Simulation summary

transition-state theory on rev-vdW-DF2//r2SCAN+rVV10 predicts that the etch step (*O)SiF3 + HF(g) + MeOH(g) → *OH + CH3OH(g) + SiF4(g) (HF breaking the last Si-O back bond, with MeOH as the proton's relay; once the site has reacted with 1 HF) on (0001)-oriented α-quartz (SiO2) with 9.7 × 10¹⁴ geminal surface hydroxyls per cm² (periodic slab with a lateral area of 1.44 nm²) (remark: r2SCAN+rVV10 missed its lab check on barriers) has a log10 of the elementary-step rate constant in s⁻¹ from the adsorbed state at T = 25 °C of -9.9, a log10 of the elementary-step rate constant in s⁻¹ from the adsorbed state at T = 250 °C of -1.5 and a log10 of the elementary-step rate constant in s⁻¹ from the adsorbed state at T = 600 °C of 3.0.
transition-state theory on rev-vdW-DF2//r2SCAN+rVV10 gives the reaction Si2Cl6(g) → Si2Cl5* + Cl* (dissociative adsorption; Si2Cl5 goes to the Si rest atom and Cl to the Si adatom) at an adatom and the nearest rest atom (bare Si and bare Si) on clean Si(111)-2x2, adatom model (1.54 nm² slab cell) (remark: r2SCAN+rVV10 missed its lab check on barriers) a log10 k_ads→TS (k in s⁻¹) at 800 °C of 10.9 and a log10 k_ads→TS (k in s⁻¹) at 1000 °C of 11.1.
transition-state theory on HSE06-D3(BJ)//r2SCAN+rVV10 gives the reaction N-AlMe(OiPr)* + N2H4 → N-Al(OiPr)(NHNH2)* + CH4 (co-reactant's ligand exchange; following N-H* + AlMe2(OiPr) → N-AlMe(OiPr)* + CH4; the grafted Al is bonded to one N and two NH2 of the surface) on NH2/NH-terminated β-Si3N4(0001) (6.0 and 6.0 nm⁻², respectively) (periodic cell with a 1.50 nm² cross section) (remark: r2SCAN+rVV10 missed its lab check on barriers; a lower path may exist; this method's largest rise lies between other states) a log10 surface reaction rate constant (s⁻¹, from the adsorbed state, 100 °C) of -2.3, a log10 surface reaction rate constant (s⁻¹, from the adsorbed state, 200 °C) of 1.0, a log10 surface reaction rate constant (s⁻¹, from the adsorbed state, 300 °C) of 3.2 and a log10 surface reaction rate constant (s⁻¹, from the adsorbed state, 400 °C) of 4.7.
transition-state theory on r2SCAN+rVV10 gives the reaction Ge-H* + BCl3 → Ge-Cl* + BHCl2 (ligand's swap with surface hydrogen) on H-covered Ge(100)-(2×1) at 1 ML (one H per dimer atom) (1.28 nm² slab cell) (remark: not checked against measurements) a log10 k_ads→TS (k in s⁻¹) at 300 °C of 8.3 and a log10 k_ads→TS (k in s⁻¹) at 400 °C of 8.9.
transition-state theory on HSE06-D3(BJ)//r2SCAN+rVV10 with a CCSD(T) cluster correction gives the reaction F* + H* → HF(g) (recombinative desorption) at two top atoms that face each other across a trough (Si-F and Ge-H) on otherwise H-covered Si(110) (1.25 nm² cell) (remark: r2SCAN+rVV10 missed its lab check on barriers; the products lie above the transition state; the saddle may be that of another motion) a log10 k (k in s⁻¹) at 400 °C of -8.9, a log10 k (k in s⁻¹) at 600 °C of -3.7, a log10 k (k in s⁻¹) at 800 °C of -0.4 and a log10 k (k in s⁻¹) at 1000 °C of 1.8.
transition-state theory on r2SCAN+rVV10 predicts that the reaction O-Ti(OiPr)3* → O-TiH(OiPr)2* + Me2C=O (β-hydride elimination; following O-H* + Ti(OiPr)4 → O-Ti(OiPr)3* + iPrOH; the grafted Ti is bonded to one O and one OH of the surface) on hydroxylated anatase TiO2(001) with 4.7 terminal OH/nm² (1.28 nm² slab cell) (remark: not checked against measurements; the products lie above the transition state; the saddle may be that of another motion) has a log10 k (k in s⁻¹) at 100 °C of -14.6, a log10 k (k in s⁻¹) at 200 °C of -8.7, a log10 k (k in s⁻¹) at 300 °C of -4.9 and a log10 k (k in s⁻¹) at 400 °C of -2.2.